Calculated properties

According to HSE06 on r²SCAN geometries, a Ga atom (bonded to 5 O at 1.84 to 2.34 Å) in amorphous Ga-Zn oxide (Ga:Zn = 5:1) (defect-free, quenched sample 8) (remark: such values missed their lab check; a learned potential made the glass; the sign means little, as η is near 1) has a ⁷¹Ga quadrupole coupling constant (C_Q) of 11.2 MHz. According to DFT (r2SCAN), Si diffusion along the Σ19 (116)[1-10] symmetric tilt grain boundary in bcc W (remark: this method missed its lab check; may depend on the cell's width) has an E<sub>m</sub> of the Si interstitial/interstitialcy along [33-1] of 4.75 eV. At the scalar-relativistic CCSD(T) level, an isolated neutral Re–Tl atom pair (lowest electronic state found, head-on collision, by centre-of-mass energy) (remark: not checked against measurements; lacks spin-orbit coupling, which matters here; less sure, as one determinant describes the pair poorly) shows a r<sub>min</sub>(E = 1 eV) of 2.271 angstrom and a r<sub>min</sub>(E = 3 eV) of 2.105 angstrom. According to harmonic transition-state theory on RPBE//rev-vdW-DF2, the reaction Co(tmeda)Cl2* → Co(CH3N(CH3)CH2CHN(CH3)CH3)Cl2* + H* on Si-terminated CoSi2(111) precovered with 8.1 Cl per nm² (1.49 nm² cell, tmeda: tetramethylethylenediamine) (remark: the barrier may be far too high, as the path may not begin at the reactant's lowest pose; the surface itself rearranges; may be too fast, as any rise to the separated fragments isn't counted) has a log10(s<sub>r</sub>) at 300 °C, with s<sub>r</sub> the reactive sticking coefficient without blocking by the layer of -33.1. At the RPBE level, P diffusion along the coincidence interface of Rh(111) with Si-terminated 3C-SiC(111) (matched at 4:3 surface cells, rotated by 30°, SiC strained by 0.7% and 0.7%) (remark: the same calculation in r2SCAN missed its lab check; an idealized interface) shows an energy of substitutional P relative to the lowest-energy P configuration there of 0.00 eV, a substitutional phosphorus–rhodium vacancy pair energy relative to the most stable phosphorus state there of 1.07 eV and an energy of interstitial or interstitialcy P above the most favourable P configuration there of 0.61 eV. At the BEEF-vdW on rev-vdW-DF2 geometries level, an ordered monolayer of the carboxylic acid C11H5F17O2 (R-COOH → RCOO* + ½ H2, R = 1H,1H,2H,2H-perfluorodecyl) on pristine Ir(111) (3.14 molecules per nm², 2 per cell) (remark: not checked against measurements) shows a work function of the bare surface of 5.72 eV. According to ωB97X-D3(BJ), the gas-phase oxidative addition TaHCp2 + SiH4 → TaH2(SiH3)Cp2 has a Si···H distance for the cleaved bond in the product of 2.44 angstrom, a Mayer bond order (MBO) of the cleaved Si–H bond in the product of 0.06, a length of the new tantalum–silicon bond in the reaction product of 2.58 angstrom, a MBO of the newly formed Ta–Si bond in the product of 0.92, a length of the new tantalum–hydrogen bond in the reaction product of 1.75 angstrom and a MBO of the newly formed Ta–H bond in the product of 0.86. At the r²SCAN+rVV10 level, the reaction Se-Se + HF → Se-F + H-Se of one molecule with one Se-Se bond in amorphous As2Se3 (at one 2.35 Å bond picked for a low transition state, with the attacked Se bonded to 1 Se and 1 As, and the leaving Se to 1 Se and 1 As at an angle of 92° to the bond, with the molecule beside it, before it reacts) (remark: a learned potential made the glass) shows a Bader charge on Se at the site of attack of -0.20 e, a leaving Se Bader charge of -0.15 e, a q<sub>Bader</sub>(F of the molecule) of -0.82 e and a net atomic charge of the transferred H from Bader analysis of 0.72 e. At the hybrid DFT (HSE06) level, a complex of substitutional In and substitutional Au (In<sub>Si</sub>–Au<sub>Si</sub>) in diamond cubic Si (Fd-3m, No. 227) (charge 0, spin 1, about C3v symmetry, nucleus: Au with 3 Si at 2.40 to 2.41 Å and 1 In at 2.75 Å, part of the defect and with the most spin) (remark: transition-metal guests' couplings missed their lab check; the ground state is unsure; the orbital term is left out, and may be large) shows a smallest-magnitude principal value of the ¹⁹⁷Au hyperfine tensor of -34.1 MHz, an A(¹⁹⁷Au) principal value (second largest in magnitude) of -34.1 MHz, a largest-magnitude ¹⁹⁷Au hyperfine A-tensor eigenvalue of -65.8 MHz and a core-polarisation part of the ¹⁹⁷Au Fermi-contact coupling of -2.54 MHz. At the DFT (r2SCAN) level, a complex of the F interstitial and a P atom occupying a N lattice site (F<sub>i</sub>–P<sub>N</sub>) in wurtzite GaN (P6<sub>3</sub>mc, No. 186) (net spin 1 μB at charge +2 and 0 μB at charge +1, in a metastable form at charge +1) (remark: it has rearranged away from the named sites; one charge is never the lowest (negative U); such energies were too low in their lab check) shows a vertical photoluminescence energy for electron capture at charge +2 of 0.65 eV, a vertical photoionisation energy for electron release from charge state +1 of 2.01 eV, a vertical luminescence energy for valence-band hole capture, initial defect charge +1 of 0.35 eV and a vertical photoionisation energy for hole release from charge state +2 of 1.71 eV. According to dielectric-dependent r²SCAN hybrid on r²SCAN geometries, S-site Cl in the core of the 30° S-core Shockley partial in ZnS (F-43m, No. 216) (Burgers vector 1/6⟨112⟩, line along ⟨110⟩, glide plane (111), core structure: glide set, unreconstructed, one defect per 15.2 Å of line) (remark: the same calculation in r2SCAN missed its lab check in Si; includes the potential of a charged line, which depends on the cell) has a segregation energy to the dislocation for charge state +1, sign chosen so that positive means attraction of 1.46 eV. According to DFT (r2SCAN), an O vacancy near the SiO<sub>2</sub>-on-Si(001) interface after H addition to the defect (1.1 Å into the amorphous SiO2 from interface 1) (remark: one site in one model; this method missed its lab check) has a d(Si-H), q = +1 of 1.465 angstrom, an ω<sub>e</sub> of the Si-H stretch, charge state +1 of 2324 cm⁻¹, an anharmonic Si-H stretch vibration wavenumber, q = +1 of 2265 cm⁻¹, a harmonic vibrational frequency of the Si-D stretch, charge +1 of 1672 cm⁻¹ and an anharmonic Si-deuterium stretching vibrational frequency in the +1 charge state of 1642 cm⁻¹. According to r²SCAN ΔSCF on HSE06 geometries, an O atom (bonded to 3 Al at 1.78 to 2.06 Å; 2.2 Å from the defect's centre; 5.4 Å into the amorphous Al2O3 from the other interface) at interstitial H (charge +1; 4.2 Å into the amorphous Al2O3 from the interface) in a stack of a-Al<sub>2</sub>O<sub>3</sub>/bixbyite In<sub>2</sub>O<sub>3</sub>(001) (remark: atoms' shifts narrowly missed their lab check; one small model of the interface; includes a wider rearrangement of the stack; includes this model's interface dipole) has a core-level O 1s binding-energy shift (relative to the mean line inside the bixbyite In2O3 without the defect) of 1.52 eV. At the hybrid DFT (HSE06) level, O vacancy in the vicinity of the a-SiO<sub>2</sub>/a-La<sub>2</sub>O<sub>3</sub> interface (2.4 Å into the amorphous La2O3 from interface 1) (remark: one site in one model; shallow levels aren't counted; a charge that is stable in HSE06 wasn't tried in r2SCAN; a lower structure may be missing; a broken-symmetry spin state) shows a stable charge state at the VBM of amorphous La<sub>2</sub>O<sub>3</sub> of 2 e and a stable charge state at the CBM of amorphous La<sub>2</sub>O<sub>3</sub> of -2 e. According to r²SCAN+rVV10//rev-vdW-DF2, the reaction Ru(CH2CHCHCH2)(PhEt)* → Ru(CH2CHCHCH)(PhEt)* + H* on Ru(0001) (PhEt: ethylbenzene) (remark: the same calculation in rev-vdW-DF2 missed its lab check; a bond is so stretched that an adsorbate may be little more than its pieces) has an activation energy (E<sub>a</sub>) relative to the adsorbed reactant state of 0.45 eV. At the PBEsol on HSE06 geometries level, a complex of an Y atom occupying a La lattice site and an Al atom occupying a La lattice site (Y<sub>La</sub>–Al<sub>La</sub>) in hexagonal La<sub>2</sub>O<sub>3</sub> (charge +1, spin 1/2, about C1 symmetry, nucleus: La with 7 O at 2.35 to 2.69 Å, 2.6 Å from the atom with the most spin) (remark: a lower, rearranged state exists) shows a Voronoi spin population of the atom of -0.002 electrons. According to transition-state theory with Eckart tunneling on PW6B95-D3(BJ)//ωB97X-D3(BJ), the abstraction Zn(C<sub>2</sub>H<sub>5</sub>)<sub>2</sub>(g) + NH<sub>2</sub>(g) → Zn(CH<sub>3</sub>CH)(C<sub>2</sub>H<sub>5</sub>)(g) + NH<sub>3</sub>(g) has a log₁₀[k<sub>∞</sub>(100 °C)/(cm³ molec⁻¹ s⁻¹)] of -14.1, a log₁₀[k<sub>∞</sub>(200 °C)/(cm³ molec⁻¹ s⁻¹)] of -13.9, a log₁₀[k<sub>∞</sub>(300 °C)/(cm³ molec⁻¹ s⁻¹)] of -13.6 and a log₁₀[k<sub>∞</sub>(400 °C)/(cm³ molec⁻¹ s⁻¹)] of -13.5. According to harmonic transition-state theory on rev-vdW-DF2, the reaction Al(acac)Cl2* → Al(acac)Cl* + Cl* on Al-terminated Ni2Al3(10-11) (acac: acetylacetonate) (remark: this method missed its lab check on barriers) has a base-10 logarithm of the forward reaction rate constant in s⁻¹ at 200 °C of 11.5, a base-10 logarithm of the forward reaction rate constant in s⁻¹ at 300 °C of 11.7, a base-10 logarithm of the forward reaction rate constant in s⁻¹ at 400 °C of 11.9, a common logarithm of the rate constant of the back reaction in s⁻¹ per site, at 300 °C and unit coverages of 9.3 and a log10 of the reaction probability per gas-surface collision at 300 °C of 0.0. According to r²SCAN+rVV10, the TiB<sub>2</sub>(0001)/w-Zn<sub>0.67</sub>Mg<sub>0.33</sub>O(0001)/TiB<sub>2</sub>(0001) junction in short circuit with B termination of both electrodes (8 cation planes thick, ordered alloy with zigzag chains of the rarer cation, AlB2-type TiB2 strained to fit the film, abrupt single-domain model, planes counted from the interface that the polarization points away from) (remark: not checked against measurements; the electrode is strained by up to 7.3%; an electrode reconstructed) has a plane-resolved DOS at E = E<sub>F</sub> in cation plane no. 7 of 0.0067 per eV per cation and a plane-resolved DOS at E = E<sub>F</sub> in cation plane no. 8 of 0.029 per eV per cation. At the CCSD(T)//ωB97X-D3(BJ) level, the gas-phase dissociative ionization e⁻ + PPhCl2 → PCl2⁺ + Ph + 2 e⁻ (remark: not checked against measurements) shows a thermodynamic threshold (T = 0 K) of 12.05 eV. At the DFT-PBEsol level, Mg_6 on single-layer MoSe<sub>2</sub> (unreacted with the surface) (remark: the same calculation in r2SCAN+rVV10 missed its lab check; a larger cell may hold a lower, longer shape; rests on an intact structure that is metastable against reacting with the surface) shows a heaped or upright minus flat-lying energy difference of 0.18 eV. According to transition-state theory on HSE06-D3(BJ)//r²SCAN+rVV10 with a ωB97M-V cluster correction, the etch step (*O)3Si(NH2) + HCl(g) → (*O)2SiCl(NH2) + *OH (HCl breaking the Si-O back bond) on α-cristobalite SiO<sub>2</sub>(101) with 4.9 × 10¹⁴ NH<sub>2</sub> cm⁻² (1.63 nm² cell) (remark: r2SCAN+rVV10 missed its lab check on barriers; a higher saddle may lie on the way; a proton is already shared or passed in the adsorbed state; the surface is metastable, as it has a lower form) has a log10 of the rate constant in s⁻¹ for reaction from the adsorbed state at 25 °C of -17.9, a log10 of the rate constant in s⁻¹ for reaction from the adsorbed state at 250 °C of -4.8 and a log10 of the rate constant in s⁻¹ for reaction from the adsorbed state at 600 °C of 2.2. According to PBE0-D3(BJ)/SMD//B3LYP-D4, cleavage of the Si-C bond in Si(OH)<sub>3</sub>-C<sub>6</sub>H<sub>5</sub> by aqueous HF, a cluster model for as-deposited and plasma-treated low-k dielectrics (3 further explicit waters, etchant at 1 mol/L, direct path with no adduct) (remark: this method missed its lab check) has an effective activation Gibbs energy at 25 °C (maximum rise above the lowest preceding minimum, reactants included) of 124.7 kJ/mol and a log₁₀(k<sub>TST</sub>/s⁻¹) per bond (25 °C, [etchant] = 1 M) of -9.0. At the TASK level, O_i point defect near the interface of a-Al<sub>2</sub>O<sub>3</sub> on a-In<sub>3</sub>GaZn<sub>2</sub>O<sub>8</sub> (2.9 Å into the amorphous Al2O3 from interface 2, bonded to 2 Al + 1 In at charge +2, bonded to 2 Al + 1 Zn at charge -2) (remark: one site in one model; the glass itself may hold the carrier; includes a wider rearrangement of the stack; the defect moves or rebonds away from this site; not converged with the cell's size; its depth differs with its charge; the same calculation in HSE06 missed its lab check) shows a (0/-2) charge transition level above the VBM of amorphous In<sub>3</sub>GaZn<sub>2</sub>O<sub>8</sub> of 0.49 eV.